Simulation summary

| Compound | Symmetry | System | Method | Result |
|---|---|---|---|---|
| As3PNb4O16 | P1 | - | PBEsol | formation energy -2.1 eV/atom |
| trigonal NbSi3C4 | P3m1 | N_C (site 4 of 4), 6.25% N | LDA | density of states within about 0.4 eV of the Fermi level 0.275 states/eV per atom |
| hexagonal NbTaN2 | P-6m2 | - | PET-OMat-S (machine-learned potential) | elastic constant C44 194.2 GPa |
| tetragonal Mn7VC2 | P4/mmm | - | MACE-MPA-0 (machine-learned potential) | shear modulus (Hill average) 86.17 GPa; Young's modulus (Hill average) 218.1 GPa; elastic constant C11 262.1 GPa; elastic constant C12 122.8 GPa; elastic constant C13 71.83 GPa; elastic constant C33 337.4 GPa |
| Mg3Sc | Pm-3m | (111) surface, 10.3 Å film | r²SCAN | work function 3.7 eV |
| trigonal Zn3CdO4 | P3m1 | Cd_Zn⁰ (site 2 of 3), 32-atom cell, from the pure elements | MACE-MPA-0+D3(BJ) (machine-learned potential) | formation energy 1.0 eV |
| antifluorite Na2S | Fm-3m | - | HSE03 | calculated smallest direct gap 3.305 eV |
| IrIn2 | Fddd | - | MACE-MPA-0 (machine-learned potential) | volume 21 Å³/atom |
| orthorhombic MoTi | Cmmm | - | SevenNet-l3i5 (machine-learned potential) | volume 16 Å³/atom |
| tetragonal Co2B (101) surface | I4/mcm | 4.8 Å film | optB88-vdW | density of states within about 0.2 eV of the Fermi level 1.232 states/eV per atom; spin polarisation near the Fermi level -69.09 %; largest spin moment on one atom 1.127 μB |
| Al2CoIr | - | thin (110)-oriented layer, about 8 Å thick | LDA | calculated band gap 0.0 eV |
| orthorhombic Li5NaS6 | Amm2 | - | PET-OMat-S (machine-learned potential) | volume 18 Å³/atom |
| rhombohedral TiZrNO | R3m | Nb_Ti, 25% Nb | r²SCAN | lattice constant a 3.163 Å; lattice constant c 15.44 Å; mean distance from the doped site to its 6 nearest neighbours 2.242 Å; change in volume per atom 1.791 % |
| rhombohedral Cd5S3SeTe | R3m | - | PET-OMat-S (machine-learned potential) | shear modulus (Hill average) 15.60 GPa; Young's modulus (Hill average) 42.09 GPa; elastic constant C11 70.39 GPa; elastic constant C12 34.41 GPa; elastic constant C13 31.94 GPa; elastic constant C33 79.79 GPa |
| monoclinic In3NPAs | Cm | - | MACE-MPA-0+D3(BJ) (machine-learned potential) | elastic Debye temperature 254.1 K |
| Li2AgPd | Fm-3m | - | PBE | calculated band gap 0.0 eV |